Compound; Space group; Method; Remark; Result
Zn2BaP2; P-3m1, trigonal; hybrid DFT (HSE06); -; "HSE06 Raman shift of the most intense line 83 cm^-1; absolute Raman efficiency of the dominant line above 50 cm⁻¹ at the HSE06 level 2091.9 10⁻⁹ per cm and steradian; total Raman dS/dΩ (HSE06, non-LO modes with ω > 50 cm⁻¹) 3312.5 10⁻⁹ per cm and steradian; area of the most intense Raman band as a percentage of the total spectral area (HSE06) 63 %; ω_max(Γ) in HSE06 without LO-TO splitting 299 cm^-1"
ZnBaOS; Cmcm, orthorhombic; hybrid DFT (HSE06); -; "HSE06 Raman shift of the most intense line 189 cm^-1; absolute Raman efficiency of the dominant line above 50 cm⁻¹ at the HSE06 level 92.6 10⁻⁹ per cm and steradian; total Raman dS/dΩ (HSE06, non-LO modes with ω > 50 cm⁻¹) 230.0 10⁻⁹ per cm and steradian; area of the most intense Raman band as a percentage of the total spectral area (HSE06) 40 %; ω_max(Γ) in HSE06 without LO-TO splitting 619 cm^-1"
FeN; P63mc, hexagonal; hybrid DFT (HSE06); -; "HSE06 Raman shift of the most intense line 530 cm^-1; absolute Raman efficiency of the dominant line above 50 cm⁻¹ at the HSE06 level 3040.5 10⁻⁹ per cm and steradian; total Raman dS/dΩ (HSE06, non-LO modes with ω > 50 cm⁻¹) 5273.9 10⁻⁹ per cm and steradian; area of the most intense Raman band as a percentage of the total spectral area (HSE06) 58 %; ω_max(Γ) in HSE06 without LO-TO splitting 635 cm^-1"
ZnBa2N2; I4/mmm, tetragonal; hybrid DFT (HSE06); -; "HSE06 Raman shift of the most intense line 647 cm^-1; absolute Raman efficiency of the dominant line above 50 cm⁻¹ at the HSE06 level 1793.3 10⁻⁹ per cm and steradian; total Raman dS/dΩ (HSE06, non-LO modes with ω > 50 cm⁻¹) 3541.6 10⁻⁹ per cm and steradian; area of the most intense Raman band as a percentage of the total spectral area (HSE06) 51 %; ω_max(Γ) in HSE06 without LO-TO splitting 647 cm^-1"
NaZnInMoN4; Pc; hybrid DFT (HSE06); -; "HSE06 Raman shift of the most intense line 910 cm^-1; absolute Raman efficiency of the dominant line above 50 cm⁻¹ at the HSE06 level 418.6 10⁻⁹ per cm and steradian; total Raman dS/dΩ (HSE06, non-LO modes with ω > 50 cm⁻¹) 1611.7 10⁻⁹ per cm and steradian; area of the most intense Raman band as a percentage of the total spectral area (HSE06) 26 %; ω_max(Γ) in HSE06 without LO-TO splitting 910 cm^-1"
delafossite InCuO2; -; hybrid DFT (HSE06); with a line 67% as strong at 675 cm⁻¹; HSE06 Raman shift of the most intense line 343 cm^-1
GeTe; Cmc21, orthorhombic; HSE06+D3; with a line 68% as strong at 162 cm⁻¹; HSE06 Raman shift of the most intense line 137 cm^-1
NiCaO2; R-3m, rhombohedral; hybrid DFT (HSE06); -; "HSE06 Raman shift of the most intense line 355 cm^-1; absolute Raman efficiency of the dominant line above 50 cm⁻¹ at the HSE06 level 23.4 10⁻⁹ per cm and steradian; total Raman dS/dΩ (HSE06, non-LO modes with ω > 50 cm⁻¹) 26.5 10⁻⁹ per cm and steradian; area of the most intense Raman band as a percentage of the total spectral area (HSE06) 88 %; ω_max(Γ) in HSE06 without LO-TO splitting 524 cm^-1"
Mn2CaN2; P-3m1, trigonal; hybrid DFT (HSE06); -; "HSE06 Raman shift of the most intense line 454 cm^-1; absolute Raman efficiency of the dominant line above 50 cm⁻¹ at the HSE06 level 567.0 10⁻⁹ per cm and steradian; total Raman dS/dΩ (HSE06, non-LO modes with ω > 50 cm⁻¹) 864.5 10⁻⁹ per cm and steradian; area of the most intense Raman band as a percentage of the total spectral area (HSE06) 66 %; ω_max(Γ) in HSE06 without LO-TO splitting 454 cm^-1"
SnInSe3; R-3, rhombohedral; HSE06+D3; with a line 89% as strong at 155 cm⁻¹; HSE06 Raman shift of the most intense line 182 cm^-1
WS2; P63/mmc, hexagonal; HSE06+D3; with a line 89% as strong at 376 cm⁻¹; HSE06 Raman shift of the most intense line 449 cm^-1
SnKF3; Pnma, orthorhombic; hybrid DFT (HSE06); with a line 83% as strong at 398 cm⁻¹; HSE06 Raman shift of the most intense line 432 cm^-1
SnNiO3; R3c, rhombohedral; hybrid DFT (HSE06); -; "HSE06 Raman shift of the most intense line 448 cm^-1; absolute Raman efficiency of the dominant line above 50 cm⁻¹ at the HSE06 level 72.1 10⁻⁹ per cm and steradian; total Raman dS/dΩ (HSE06, non-LO modes with ω > 50 cm⁻¹) 201.3 10⁻⁹ per cm and steradian; area of the most intense Raman band as a percentage of the total spectral area (HSE06) 36 %; ω_max(Γ) in HSE06 without LO-TO splitting 708 cm^-1"
SrF2; P63/mmc; HSE06+D3; with a line 89% as strong at 237 cm⁻¹; HSE06 Raman shift of the most intense line 95 cm^-1
Mn2HF3; C222, orthorhombic; hybrid DFT (HSE06); -; "HSE06 Raman shift of the most intense line 882 cm^-1; absolute Raman efficiency of the dominant line above 50 cm⁻¹ at the HSE06 level 16.9 10⁻⁹ per cm and steradian; total Raman dS/dΩ (HSE06, non-LO modes with ω > 50 cm⁻¹) 60.3 10⁻⁹ per cm and steradian; area of the most intense Raman band as a percentage of the total spectral area (HSE06) 28 %; ω_max(Γ) in HSE06 without LO-TO splitting 1229 cm^-1"
CaAl2SiS6; Cmce; hybrid DFT (HSE06); -; "HSE06 Raman shift of the most intense line 405 cm^-1; absolute Raman efficiency of the dominant line above 50 cm⁻¹ at the HSE06 level 478.3 10⁻⁹ per cm and steradian; total Raman dS/dΩ (HSE06, non-LO modes with ω > 50 cm⁻¹) 1216.8 10⁻⁹ per cm and steradian; area of the most intense Raman band as a percentage of the total spectral area (HSE06) 39 %; ω_max(Γ) in HSE06 without LO-TO splitting 605 cm^-1"
BaZnOSe; Cmcm; hybrid DFT (HSE06); -; "HSE06 Raman shift of the most intense line 137 cm^-1; absolute Raman efficiency of the dominant line above 50 cm⁻¹ at the HSE06 level 190.7 10⁻⁹ per cm and steradian; total Raman dS/dΩ (HSE06, non-LO modes with ω > 50 cm⁻¹) 382.5 10⁻⁹ per cm and steradian; area of the most intense Raman band as a percentage of the total spectral area (HSE06) 50 %; ω_max(Γ) in HSE06 without LO-TO splitting 606 cm^-1"